DFT results

According to r2SCAN+rVV10, Cs$_2$Yb$_2$AsP in P4mm has a volume of 34.3 Å³ per atom.

According to DFT (r2SCAN), CoAu6Zn12 in R-3m has a volume of 15.8 Å³ per atom.